Computed values

formula; symmetry; functional; mean first-shell distance at the B site [Å]
monoclinic La₂V₂B₃; C2/m; r2SCAN; 2.094